Calculations on perovskite-phase CaTiO3 with Zn occupying 1 of the Ca sites in 8 formula units (unstressed, space group Pm) with r2SCAN+rVV10 (remark: not checked against measurements) yield a maximum displacement of oxygen atoms from their ideal sites of 0.62 Å.